Simulation summary

Task: estimate the HISS result for interstitial molecular O2 in amorphous InGaZnO4 (remark: a learned potential made the glass; not checked against measurements; it may sooner change its charge at most sites; a lower hop is often missed; one hop doesn't show how mobile it is; the sites that gave a value needn't be typical).
Answer: SD of the minimum one-step O2 hopping barrier across sites bordering voids (charge state 0) 0.77 eV